[rev-vdW-DF2] (CH3)2NNH2 on the (111) surface of iridium precovered with 9.7 fluorine atoms per nm², 1.03 nm² of surface per periodic cell: shortest N–Ir bond length between adsorbate and surface = 2.09 Å, d(C–N) in the adsorbate = 1.49 Å, d(N–N) in the adsorbate = 1.50 Å
[r2SCAN+rVV10] NMe3 adsorbed on amorphous SiO2 with 4.1 F per nm², 0.69 intact molecules per nm² (remark: one small patch, and a learned potential made the glass; the surface is metastable, as it has a lower form): energy cost of deforming the surface to its adsorbed geometry = 1.04 eV, ΔE_def of the adsorbate = 0.06 eV, interaction energy of the deformed adsorbate and surface = -1.74 eV, ΔE_c,nl on adsorption (nonlocal dispersion term) = -0.24 eV